Calculated properties

Formula	System	Theory	Remark	Result
2H-MoS₂ (P63/mmc) with a substitutional Nb_Mo density of 5.8×10²⁰ cm⁻³ (3.12% of the Mo sublattice)	bulk layered crystal, periodic array of neutral dopants, at the undoped r2SCAN+rVV10 lattice, no spin-orbit coupling	HSE06 on r²SCAN+rVV10 geometries	not checked against measurements	penetration of the Fermi level into the valence band 0.325 eV; conduction band edge energy measured from the Fermi level 1.725 eV
aqueous Si–Si oxidation with ClO⁻ as the oxidant at the SiH(OH)-Si edge unit of a Si(100) cluster model (ten-atom Si cage, dangling bonds saturated with hydrogen)	3 further explicit waters, etchant at 1 mol/L, multistep oxidation	ωB97M-V/SMD//B3LYP-D4	this method missed its lab check; only the oxidant's O transfer was searched, and its Cl transfer may be much faster	effective activation Gibbs energy at 25 °C (maximum rise above the lowest preceding minimum, reactants included) 37.3 kJ mol⁻¹; log10 of the reaction rate per bond in 1/s from the Eyring equation at 25 °C with 1 M etchant 6.3; log_10 of the per-bond second-order Eyring rate constant (M⁻¹ s⁻¹) at 25 °C in the dilute limit 6.3
H₂O on Ir(100)	-	RPBE//rev-vdW-DF2	the same calculation in rev-vdW-DF2 missed its lab check	surface binding energy of the adsorbate, E_b (negative if bound) -0.14 eV
bixbyite yttria	Ge on the Y site next to Zr on the Y site, in its lowest form at each charge	HSE06 hybrid DFT	the supercell may bias an open shell's anisotropy; its two charges lie on unlike sites or axes; not checked against measurements	CTL (0/-1) referenced to the valence band edge, cell volume changed hydrostatically by -1.5% 4.905 eV; CTL (0/-1) referenced to the valence band edge, cell volume changed hydrostatically by +1.5% 4.781 eV; charge transition level ε(0/-1) relative to the VBM at -2% biaxial strain in the (001) plane, most favorable defect orientation 4.877 eV; charge transition level ε(0/-1) relative to the VBM at +2% biaxial strain in the (001) plane, most favorable defect orientation 4.712 eV; thermodynamic transition level (0/-1) relative to the valence band maximum, uniaxial stress along [110] giving -1% strain, energetically preferred orientation 4.839 eV; thermodynamic transition level (0/-1) relative to the valence band maximum, uniaxial stress along [110] giving +1% strain, energetically preferred orientation 4.804 eV
low-density amorphous InGaZnO₄ (4.75 g/cm³)	O atom (neighbours In at 2.08 Å (which has 5 O), In at 2.09 Å (6 O), In at 2.12 Å (5 O)), defect-free, quenched sample 6, 1 eV broadening, energy scale calibrated to ZnO's measured peak	LAK with a full core hole on r²SCAN geometries	such values missed their lab check; a learned potential made the glass	O K-edge absorption onset at a cross section of 0.25 Mb 531.05 eV; centre of gravity of the oxygen K-edge X-ray absorption spectrum over 528–548 eV 538.04 eV; location of the 1st of 2 maxima in the O K-edge absorption cross-section 532.9 eV; O K-edge absorption peak energy (2nd of 2 peaks) 537.8 eV
CHOH adsorbed on Al-terminated Ni2Al3(10-11)	-	rev-vdW-DF2	-	net Bader charge of the adsorbate -1.51 e; adsorption-induced work function shift Δφ for a surface area of 1.21 nm² per adsorbate -0.13 eV; highest harmonic vibrational frequency of the adsorbate 3538 cm^-1
the reaction AlI3* → AlI2* + I* on Al/Sc-terminated Al3Sc(111) precovered with 16.4 Al per nm²	1.16 nm² cell	RPBE//rev-vdW-DF2	the surface itself rearranges; counts from the reactant's rearranged layer	transition-state level on the energy profile, with the gas-phase reactant as zero -1.29 eV; ΔE_TS relative to the clean surface (gas-phase reference for both) -0.16 eV
amorphous GaZnO_x (Ga/Zn = 1/5)	O atom (bonded to 1 Ga and 3 Zn; 3.80 Å from the defect) at an O vacancy (charge 0; the missing O was bonded to 1 Ga and 3 Zn; nearest metals Ga at 1.6 Å, Zn at 1.7 Å, Zn at 2.6 Å, Zn at 2.8 Å and Ga at 3.2 Å)	r2SCAN meta-GGA	such values missed their lab check; a learned potential made the glass	¹⁷O quadrupolar coupling constant C_Q -2.95 MHz; η (EFG) 0.73
the aqueous reaction NH2OH + SiH(GeH3)3 → Si(GeH3)3(ONH2) + H2	undissociated molecules at 1 mol/L in pure water, no explicit solvent	ωB97M-V/SMD//B3LYP-D4	checked against only a few measurements	change in Gibbs energy on reaction at 25 °C -32.6 kJ mol⁻¹; electronic energy change of the reaction -31.0 kJ mol⁻¹
a-SiO₂ at a surface coverage of 4.1 OH/nm²	reaction O-H* + O-Ga(OH)2* → (O)2Ga(OH)* + H2O (condensation; following O-H* + GaMe3 → O-GaMe2* + CH4 and then O-GaMe2* + H2O → O-GaMe(OH)* + CH4 and then O-GaMe(OH)* + H2O → O-Ga(OH)2* + CH4; the grafted Ga is bonded to one O and one OH of the surface), 1.45 nm² cell	transition-state theory on rev-vdW-DF2//r²SCAN+rVV10	not checked against measurements; one patch of a glass that a learned potential made; the products lie above the transition state	decadic logarithm of the unimolecular rate constant in s⁻¹ for barrier crossing at 100 °C 7.9; decadic logarithm of the unimolecular rate constant in s⁻¹ for barrier crossing at 200 °C 8.9; decadic logarithm of the unimolecular rate constant in s⁻¹ for barrier crossing at 300 °C 9.5; decadic logarithm of the unimolecular rate constant in s⁻¹ for barrier crossing at 400 °C 9.9
Sn–O bond cleavage in Sn(CH₃)₂(OH)-OSn(OH)₂CH₃ (tin-oxo photoresist cluster model) by H₃PO₄ in aqueous solution	3 further explicit waters, etchant at 1 mol/L, a path on which the metal first binds the new group	LC-ωPBE-D3(BJ)/SMD//B3LYP-D4	this method missed its lab check; rough, as its top isn't a saddle; the metal has fewer neighbors than in many solids, so may react far more easily than its film; the metal may hold too few waters; ωB97M-V's barriers on metals are below measured ones; forms with a further bridge, which can be much lower, were left out	effective activation Gibbs energy at 25 °C (maximum rise above the lowest preceding minimum, reactants included) 30.7 kJ mol⁻¹; log10 of the reaction rate per bond in 1/s from the Eyring equation at 25 °C with 1 M etchant 7.4
ligand-exchange pathway from HfF₄ + GeH₄ to HfHF₃ + GeH₃F in the gas phase	-	ωB97X-D3(BJ)	-	length of the new hafnium–hydrogen bond in the first reaction product 1.85 Å; Hf-H Mayer BO (bond formed, product 1) 0.97; q_Hirshfeld(Hf) in product 1 0.96 e; length of the new germanium–fluorine bond in the second reaction product 1.75 Å; Mayer bond order (MBO) of the newly formed Ge–F bond in the second product 0.92; Hirshfeld charge on Ge in the second product 0.41 e
slab model of the monoclinic Hf₀.₅Zr₀.₅O₂ (001) surface (P21/c, free-standing, 6 cation layers)	Hf and Zr in alternate planes, 2×1 cell, bare, doped with 2 Sm for Hf and 1 O vacancy per 53 Å² cell, dopants in the outermost cation layer at the face with the lower vacuum level before doping	r²SCAN+rVV10	not checked against measurements	average effective coordination number of Sm 4.65; average bond length around samarium 2.276 Å; average q_Bader(Sm) 2.10 e; shortest Sm–Sm distance 4.33 Å; min. V_O–Sm spacing 2.21 Å; mean Δ(bond vector) far from dopants 0.03 Å
interstitial W in amorphous HfO₂	charge 0, mean over cells' lowest sites	PBEsol on r²SCAN geometries	not checked against measurements; a learned potential made the glass; the glass settled further in some cells	solution energy relative to bulk W 3.95 eV; insertion energy relative to an isolated W atom -5.20 eV
clean Ag(111) surface after uptake of 4.6 N atoms/nm²	removal of one surface atom as Ag(g), 0.86 nm² cell	r²SCAN+rVV10	not checked against measurements; a rebuilt layer, which a real surface needn't reach; an upper bound; r2SCAN+rVV10's magnetism here may be an artefact	E_removal (easiest site found, any ligands from the surface) 2.74 eV
a-InGaZnO (In:Ga:Zn = 2:2:1)	O atom (neighbours Ga at 1.86 Å (which has 4 O), Ga at 1.90 Å (5 O), In at 2.14 Å (6 O)), defect-free, quenched sample 6, 1 eV broadening, energy scale calibrated to ZnO's measured peak	r²SCAN with half a core hole	not checked against measurements; a learned potential made the glass	peak absorption cross section at the oxygen K edge (1st peak out of 3) 1.01 Mb; O K-edge XANES peak height (absolute cross section, 2nd of 3 peaks) 0.93 Mb; O K-edge XAS peak height (absolute cross section, 3rd of 3 peaks) 0.89 Mb